Q: What does rev-vdW-DF2 give for Hf2MoZn2(100) surface in Cmmm, no. 65 (slab thickness = 7.3 Å) (remark: doubtful)?
A: The N(E) within ~0.2 eV of EF is 1.148 states/eV per atom.

Q: What does HSE06 give for CaScSe2(10-10) surface in R-3m, no. 166 (slab thickness = 3.4 Å)?
A: The N(E) within ~0.2 eV of EF is 0.510 states/eV per atom.

Q: What does PBEsol give for the (001) surface of EuNiSi2 in Cmcm (4.0 Å film) (remark: not the ground state)?
A: The N(E) within ~0.2 eV of EF is 1.477 states/eV per atom, the spin polarisation near the Fermi level is 48.30 % and the maximum local spin moment is 6.781 Bohr magnetons.

Q: What does r2SCAN+SOC give for ordered HfAs0.5P0.5(11-20) surface in R3m, no. 160 (slab thickness = 7.3 Å)?
A: The N(E) within ~0.2 eV of EF is 0.422 states/eV per atom.

Q: What does r2SCAN give for BaMnRhP2(100) surface in I-4m2, no. 119 (slab thickness = 5.9 Å)?
A: The N(E) within ~0.2 eV of EF is 0.315 states/eV per atom, the spin polarisation near the Fermi level is -5.91 % and the maximum local spin moment is 3.518 Bohr magnetons.

Q: What does r2SCAN+rVV10 give for NbW(010) surface in Cmmm, no. 65 (slab thickness = 11.3 Å)?
A: The N(E) within ~0.2 eV of EF is 0.788 states/eV per atom.

Task: estimate the r2SCAN result for TiCrAs(10-10) surface in P-62m, no. 189 (slab thickness = 17.0 Å) (remark: doubtful).
Answer: N(E) within ~0.2 eV of EF 0.588 states/eV per atom, spin polarisation near the Fermi level 22.83 % and maximum local spin moment 3.227 Bohr magnetons

Q: What does r2SCAN+SOC give for the (110) surface of RuPdGa2 in P4/mmm (6.5 Å film)?
A: The N(E) within ~0.2 eV of EF is 0.474 states/eV per atom.

Task: estimate the HSE06 result for CaPdPtGe2(100) surface in I-4m2, no. 119 (slab thickness = 4.3 Å).
Answer: N(E) within ~0.2 eV of EF 0.491 states/eV per atom

Task: estimate the LDA result for PdNiSb(110) surface in F-43m, no. 216 (slab thickness = 8.3 Å).
Answer: N(E) within ~0.2 eV of EF 0.772 states/eV per atom

Q: What does optB88-vdW give for Pd2Cu2Sn(001) surface in C2/m, no. 12 (slab thickness = 13.6 Å)?
A: The N(E) within ~0.2 eV of EF is 0.406 states/eV per atom.

Q: What does BEEF-vdW give for LiTiTe2 in P-3m1?
A: The N(E) within ~0.2 eV of EF is 0.473 states/eV per atom, the Fermi velocity averaged over the Fermi surface is 1.566 10⁵ m/s, the spin polarisation near the Fermi level is 81.29 % and the maximum local spin moment is 0.872 Bohr magnetons.

Q: What does TASK give for an isolated sheet of TaPdTe5 in Cmcm, no. 63 (2-layer)?
A: The N(E) within ~0.2 eV of EF is 0.264 states/eV per atom.

Q: What does MS1 give for TaCuZn2(110) surface in P4/mmm, no. 123 (slab thickness = 7.9 Å)?
A: The N(E) within ~0.2 eV of EF is 0.442 states/eV per atom.

Task: estimate the HISS result for the (10-11) surface of Ti3In2 in R-3m (3.9 Å film).
Answer: N(E) within ~0.2 eV of EF 0.256 states/eV per atom, spin polarisation near the Fermi level -4.97 % and maximum local spin moment 1.434 Bohr magnetons

Q: What does PBEsol give for TiFe2Co5(100) surface in I4/mmm, no. 139 (slab thickness = 5.8 Å) (remark: doubtful)?
A: The N(E) within ~0.2 eV of EF is 1.022 states/eV per atom, the spin polarisation near the Fermi level is -59.23 % and the maximum local spin moment is 2.884 Bohr magnetons.

Q: What does HSE06 give for the (10-10) surface of SnTe2 in P-3m1 (11.1 Å film)?
A: The N(E) within ~0.2 eV of EF is 0.624 states/eV per atom.

Q: What does r2SCAN+rVV10 give for Fe3Al5 in P4/mmm, no. 123?
A: The N(E) within ~0.2 eV of EF is 0.536 states/eV per atom.

Q: What does PBEsol give for W4Rh5Zn(101) surface in P4/mmm, no. 123 (slab thickness = 8.2 Å)?
A: The N(E) within ~0.2 eV of EF is 0.759 states/eV per atom.

Task: estimate the PBEsol result for the (001) surface of Ti4Mo3 in C2/m (10.4 Å film).
Answer: N(E) within ~0.2 eV of EF 1.169 states/eV per atom

Q: What does HSE06 give for the (100) surface of AgAl8 in I4/mmm (12.8 Å film)?
A: The N(E) within ~0.2 eV of EF is 0.375 states/eV per atom.

Q: What does HSE06 give for ordered Ba0.75Sr0.25(001) surface in Cmcm, no. 63 (slab thickness = 6.8 Å)?
A: The N(E) within ~0.2 eV of EF is 1.034 states/eV per atom.

Q: What does HSE06+D3(BJ) give for a sheet of PdBr3 in C2/m (3 layers) (remark: doubtful: the cells may differ in a second way, such as a distortion that only some of them made, so their differences needn't come from the stated change)?
A: The N(E) within ~0.2 eV of EF is 0.530 states/eV per atom.

Q: What does optB88-vdW give for Ba2SrZn2Ga2 in R-3m?
A: The N(E) within ~0.2 eV of EF is 0.795 states/eV per atom.